Relaxed structures from a DFT study of Si on Y's site next to interstitial O in Y2O3 (Ia-3)

They can include metastable forms and reference structures, such as a clean host or a free molecule. Learned potentials proposed many of the starting structures, and made any amorphous part.

A periodic cell (O97SiY63, charge -3), relaxed in DD-r2SCAN (26.7% exact exchange):
161
Lattice="0 -10.5661 -10.5661 10.5661 0 10.5661 -10.5661 -10.5661 0" pbc="T T T"
O -1.575 -11.876 -9.458
O -4.127 -14.263 -9.298
O -6.555 -17.011 -8.945
Y -0.308 -10.595 -7.988
Y -7.959 -18.49 -7.895
Y -4.942 -15.845 -7.929
Y -2.614 -13.233 -7.928
O -4.007 -11.85 -6.975
O -6.546 -14.669 -6.882
O 1.291 -9.46 -6.894
O -1.53 -9.373 -6.683
O -6.429 -19.524 -6.551
O -4.133 -17.456 -6.554
O -1.153 -12.153 -6.553
O -8.976 -17.118 -6.427
O -3.669 -14.61 -6.439
Y -5.24 -13.177 -5.641
Y -0.148 -8.069 -5.51
Y -2.643 -16.206 -5.283
Y -7.934 -15.512 -5.291
Y -2.566 -10.742 -5.287
Y 2.649 -10.214 -5.274
Y -5.285 -18.485 -4.939
Y -0.032 -13.211 -4.926
O -4.222 -9.015 -4.395
O -3.674 -19.859 -4.156
O 1.565 -11.8 -4.152
O -6.866 -17.098 -4.125
O -1.64 -14.629 -4.115
O -1.403 -9.324 -4.073
O -1.153 -17.447 -4.018
O -6.403 -14.231 -4.018
O -4.122 -12.049 -4.039
O 1.311 -8.901 -4.04
O -1.059 -6.681 -4.04
O -4.019 -17.002 -3.686
O -9.265 -14.666 -3.677
O 1.226 -14.652 -3.661
O 4.056 -9.396 -3.682
O -1.266 -11.914 -3.628
Y 0.149 -10.419 -2.797
Y -2.563 -7.962 -2.781
Y -2.639 -18.49 -2.661
Y -7.888 -13.183 -2.661
Y 5.627 -10.567 -2.657
Y -5.025 -10.498 -2.672
Y -5.628 -15.845 -2.643
Y -0.357 -15.84 -2.626
Y -2.677 -13.21 -2.648
Y 2.597 -13.164 -2.628
Y 2.656 -7.924 -2.632
Y -0.315 -5.252 -2.628
O -1.267 -19.963 -1.659
O 1.23 -16.987 -1.551
O -4.034 -14.722 -1.568
O 4.005 -11.69 -1.597
O 1.296 -6.416 -1.576
O -6.513 -11.773 -1.549
O -1.249 -9.411 -1.401
O -9.389 -12.183 -1.289
O -4.107 -8.974 -1.314
O 6.435 -8.95 -1.325
O 4.154 -6.874 -1.256
O -1.176 -3.661 -1.276
O -1.643 -17.121 -1.154
O -6.892 -14.587 -1.162
O -1.19 -14.265 -1.239
O 1.138 -12.153 -1.245
O 6.868 -11.833 -1.191
O 1.61 -9.264 -1.162
O -1.556 -6.559 -1.165
O 3.649 -14.565 -1.147
O -3.69 -11.845 -1.143
Y -0.01 -18.485 -0.346
Y -5.277 -13.215 -0.329
Y 5.261 -13.209 -0.346
Y 0.002 -7.922 -0.311
Y 7.952 -10.26 -0.075
Y 2.632 -16.183 0.01
Y -2.655 -15.525 0.029
Y -7.907 -10.908 -0.018
Y 2.611 -10.887 -0.007
Y -2.655 -10.23 0.01
Y 2.663 -5.634 0.008
Y -2.659 -4.96 -0.044
Y -0.001 -13.201 0.341
Y -5.278 -7.925 0.331
Y 5.288 -7.948 0.328
Y 0.019 -2.671 0.317
O 1.586 -14.581 1.19
O -1.604 -11.835 1.189
O -6.879 -9.302 1.157
O 3.688 -9.283 1.238
O 9.397 -9.008 1.19
O -3.681 -6.557 1.157
O 6.85 -6.577 1.21
O 1.621 -4.033 1.157
O 1.133 -17.457 1.291
O -4.141 -14.275 1.304
O -6.422 -12.172 1.286
O 4.115 -12.163 1.272
O -1.142 -8.945 1.338
O 1.203 -6.895 1.306
O 6.547 -9.489 1.406
O -1.283 -14.704 1.623
O 1.261 -11.712 1.617
O -4.02 -9.402 1.613
O 4.035 -6.441 1.62
O -1.25 -4.168 1.561
O 1.303 -1.196 1.556
Y 2.644 -13.183 2.65
Y -5.631 -10.56 2.644
Y 7.893 -8.065 2.619
Y -2.642 -7.924 2.648
Y 0.353 -5.282 2.644
Y 2.646 -2.647 2.648
Y 0.302 -15.898 2.693
Y -2.638 -13.218 2.654
Y -0.329 -10.553 2.659
Y 5.056 -10.566 2.66
Y 2.671 -7.882 2.696
Y 5.619 -5.305 2.691
O -4.008 -11.722 3.676
O 1.317 -9.389 3.691
O 9.202 -6.504 3.678
O -1.27 -6.433 3.677
O 4.016 -4.127 3.676
O 1.149 -14.248 4.025
O -1.153 -12.162 4.021
O 1.139 -3.671 3.998
O 3.718 -11.772 4.139
O -1.588 -9.294 4.146
O 1.59 -6.526 4.134
O 6.872 -4.037 4.134
O 3.693 -1.27 4.123
O 4.241 -8.8 4.241
O 6.265 -6.975 4.215
Si 5.874 -8.566 4.641
Y 0.012 -7.912 4.944
Y 5.274 -2.642 4.94
Y -2.632 -10.911 5.288
Y 2.635 -4.925 5.334
Y 2.669 -10.196 5.364
Y 7.913 -5.604 5.367
Y 0.006 -13.194 5.632
O 1.592 -11.831 6.418
O 8.975 -3.944 6.421
O 4.122 -3.621 6.549
O 6.442 -1.592 6.53
O 1.101 -8.944 6.55
O 3.447 -6.392 6.633
O -1.269 -11.702 6.898
O 6.779 -6.202 7.096
O 3.704 -9.685 7.174
Y 0.365 -10.55 7.921
Y 2.662 -7.911 7.922
Y 4.944 -5.343 7.882
Y 7.898 -2.659 7.914
O 6.522 -4.07 9.007
O 4.122 -6.889 9.345
O 1.55 -9.307 9.467

A periodic cell (O97SiY63, charge -3), relaxed in r2SCAN:
161
Lattice="0 -10.6089 -10.6089 10.6089 0 10.6089 -10.6089 -10.6089 0" pbc="T T T"
O -1.582 -11.926 -9.496
O -4.146 -14.32 -9.333
O -6.583 -17.078 -8.983
Y -4.963 -15.91 -7.961
Y -2.626 -13.286 -7.959
Y -0.31 -10.638 -8.02
Y -7.992 -18.565 -7.926
O -4.023 -11.893 -7.004
O -6.575 -14.73 -6.91
O 1.296 -9.498 -6.921
O -1.539 -9.41 -6.707
O -6.454 -19.602 -6.579
O -4.153 -17.527 -6.582
O -1.158 -12.202 -6.578
O -9.012 -17.19 -6.45
O -3.684 -14.667 -6.463
Y -5.262 -13.229 -5.663
Y -0.149 -8.1 -5.533
Y -2.653 -16.271 -5.305
Y -7.966 -15.576 -5.314
Y -2.574 -10.788 -5.305
Y 2.66 -10.256 -5.295
Y -5.307 -18.56 -4.96
Y -0.032 -13.265 -4.945
O -4.236 -9.053 -4.411
O -3.689 -19.938 -4.174
O 1.572 -11.85 -4.17
O -6.895 -17.169 -4.143
O -1.645 -14.686 -4.134
O -4.138 -12.098 -4.055
O -1.408 -9.361 -4.087
O 1.315 -8.936 -4.056
O -1.061 -6.707 -4.055
O -1.155 -17.518 -4.032
O -6.426 -14.288 -4.032
O -4.033 -17.069 -3.701
O -9.301 -14.728 -3.692
O 1.234 -14.715 -3.676
O 4.07 -9.436 -3.696
O -1.27 -11.961 -3.641
Y 0.151 -10.461 -2.807
Y -2.574 -7.994 -2.791
Y -2.651 -18.565 -2.671
Y -5.65 -15.909 -2.653
Y -2.688 -13.264 -2.659
Y -7.921 -13.236 -2.672
Y 5.649 -10.61 -2.667
Y -5.045 -10.54 -2.684
Y -0.358 -15.905 -2.636
Y 2.608 -13.218 -2.639
Y 2.668 -7.956 -2.642
Y -0.314 -5.273 -2.637
O -1.275 -20.046 -1.666
O 1.238 -17.054 -1.558
O -4.048 -14.784 -1.574
O -6.541 -11.816 -1.556
O 4.019 -11.737 -1.604
O 1.303 -6.441 -1.582
O -1.254 -9.453 -1.404
O -9.429 -12.233 -1.296
O 1.141 -12.203 -1.253
O -4.125 -9.011 -1.322
O 6.458 -8.987 -1.331
O 4.173 -6.902 -1.263
O -1.179 -3.676 -1.283
O -1.65 -17.192 -1.157
O -6.92 -14.643 -1.165
O 3.665 -14.624 -1.151
O -1.193 -14.322 -1.247
O 6.895 -11.883 -1.192
O 1.616 -9.302 -1.166
O -1.564 -6.588 -1.17
O -3.705 -11.896 -1.146
Y -0.01 -18.56 -0.347
Y -5.298 -13.268 -0.33
Y 5.283 -13.264 -0.347
Y 0.002 -7.954 -0.311
Y 7.983 -10.303 -0.074
Y 2.643 -16.248 0.01
Y -2.666 -15.589 0.029
Y -7.94 -10.952 -0.017
Y 2.621 -10.931 -0.008
Y -2.666 -10.273 0.01
Y 2.674 -5.655 0.009
Y -2.669 -4.981 -0.043
Y -0.001 -13.255 0.342
Y -5.3 -7.958 0.331
Y 5.308 -7.979 0.33
Y 0.019 -2.682 0.318
O 1.593 -14.639 1.192
O -1.61 -11.885 1.191
O -6.907 -9.338 1.159
O 3.701 -9.319 1.239
O 9.438 -9.046 1.196
O -3.696 -6.586 1.159
O 6.877 -6.604 1.211
O 1.627 -4.047 1.16
O 1.136 -17.528 1.298
O -4.16 -14.331 1.312
O -6.446 -12.221 1.293
O 4.133 -12.214 1.278
O -1.144 -8.98 1.346
O 1.205 -6.923 1.313
O 6.574 -9.528 1.415
O -1.29 -14.766 1.629
O 1.268 -11.758 1.623
O -4.035 -9.442 1.62
O 4.049 -6.465 1.627
O -1.258 -4.187 1.568
O 1.31 -1.198 1.563
Y 7.927 -8.094 2.629
Y 0.303 -15.963 2.704
Y -2.648 -13.271 2.664
Y 2.655 -13.237 2.66
Y -5.653 -10.603 2.655
Y -0.33 -10.596 2.669
Y 5.073 -10.609 2.669
Y -2.653 -7.956 2.659
Y 2.68 -7.914 2.706
Y 0.353 -5.302 2.656
Y 5.641 -5.325 2.701
Y 2.656 -2.657 2.659
O -4.022 -11.766 3.69
O 1.324 -9.429 3.705
O -1.277 -6.457 3.692
O 9.241 -6.529 3.694
O 4.03 -4.146 3.691
O 1.152 -14.306 4.039
O -1.156 -12.211 4.036
O 1.141 -3.684 4.012
O 3.707 -1.277 4.142
O 3.731 -11.823 4.157
O -1.595 -9.33 4.166
O 6.289 -6.996 4.231
O 1.596 -6.554 4.154
O 6.901 -4.05 4.153
O 4.256 -8.837 4.254
Si 5.903 -8.603 4.655
Y 0.011 -7.944 4.965
Y 5.295 -2.653 4.96
Y -2.643 -10.954 5.31
Y 2.679 -10.239 5.384
Y 7.945 -5.624 5.388
Y 2.647 -4.946 5.355
Y 0.006 -13.247 5.653
O 1.599 -11.881 6.443
O 9.01 -3.958 6.446
O 1.103 -8.981 6.579
O 4.141 -3.638 6.578
O 6.466 -1.598 6.559
O 3.466 -6.424 6.653
O -1.277 -11.747 6.926
O 6.805 -6.231 7.122
O 3.722 -9.721 7.198
Y 4.964 -5.367 7.911
Y 7.93 -2.67 7.947
Y 0.365 -10.593 7.953
Y 2.674 -7.943 7.953
O 6.551 -4.09 9.043
O 4.142 -6.918 9.379
O 1.556 -9.344 9.507
